First-principles data

(1,3-cyclohexadiene)(p-cymene)ruthenium adsorbed on amorphous SiO2 surface with an OH density of 4.1 nm⁻² (surface cell area 1.45 nm², p = 10 Pa) was studied in transition-state theory on HSE06-D3(BJ)//r2SCAN+rVV10 (remark: not checked against measurements; one patch of a glass that a learned potential made; the slab has a lower form), where its lg θeq for molecular adsorption at 250 °C, with no reactions considered equals -3.0.
HfCl4 adsorbed on a full inhibitor layer of acetic acid (bound by AcOH → C2H3O2* + ½ H2; 7.6 per nm²), less one molecule per cell, on bare Ru(0001) slab (surface cell area 1.57 nm², p = 10 Pa) was studied in transition-state theory on r2SCAN+rVV10 (remark: not checked against measurements; the inhibitors move aside, over an unknown barrier; with estimated vibrations), where its lg θeq for molecular adsorption at 250 °C, with no reactions considered equals -1.4.
Bis(ethylcyclopentadienyl)ruthenium adsorbed on a full inhibitor layer of bis(dimethylamino)dimethylsilane (bound by SiMe2(NMe2)2 + H* → SiC4H12N* + C2H7N; 1.8 per nm²) on amorphous Al2O3 with 7.2 OH per nm² (1.11 nm² cell, gas at 10 Pa) was studied in transition-state theory on r2SCAN+rVV10 (remark: not checked against measurements; one patch of a glass that a learned potential made; the slab has a lower form; with estimated vibrations), where its lg θeq for molecular adsorption at 250 °C, with no reactions considered equals -8.4.
Within transition-state theory on r2SCAN+rVV10, (cyclopentadienyl)tris(dimethylamido)hafnium adsorbed on a full inhibitor layer of butylamine (bound by BuNH2 → C4H11N*; 1.7 per nm²), less one molecule per cell, on NH2/NH-terminated amorphous Si3N4 (4.3 NH2/nm², 4.3 NH/nm²) (surface cell area 1.16 nm², p = 10 Pa) (remark: not checked against measurements; one patch of a glass that a learned potential made; the slab has a lower form; with estimated vibrations) is found to have a lg θeq for molecular adsorption at 250 °C, with no reactions considered of -4.9.
Tricarbonyl(cycloheptatriene)molybdenum adsorbed on a full inhibitor layer of trimethoxy(propyl)silane (bound by Si(nPr)(OMe)3 → SiC5H13O2* + CH2O* + ½ H2; 2.0 per nm²) on bare Mo(110) slab (surface cell area 1.54 nm², p = 10 Pa) was studied in transition-state theory on optB88-vdW//r2SCAN+rVV10 (remark: not checked against measurements; it binds more strongly between the inhibitors; with estimated vibrations), where its lg θeq for molecular adsorption at 250 °C, with no reactions considered equals -5.9.
Within transition-state theory on ωB97M-V//r2SCAN+rVV10, dimethylbis(methylcyclopentadienyl)hafnium adsorbed on a full inhibitor layer of acetic acid (bound by AcOH + OH* → C2H3O2* + H2O; 6.7 per nm²), less one molecule per cell, on amorphous HfO2 with 6.7 OH per nm² (1.19 nm² cell, gas at 10 Pa) (remark: not checked against measurements; one patch of a glass that a learned potential made; with estimated vibrations) is found to have a lg θeq for molecular adsorption at 250 °C, with no reactions considered of -6.2.
Within transition-state theory on rev-vdW-DF2//r2SCAN+rVV10, MoCl5 adsorbed on a full inhibitor layer of p-toluidine (bound by toluidine → C7H8N* + ½ H2; 2.0 per nm²), less one molecule per cell, on bare W(110) slab (surface cell area 1.48 nm², p = 10 Pa) (remark: not checked against measurements; with estimated vibrations) is found to have a lg θeq for molecular adsorption at 400 °C, with no reactions considered of 0.0.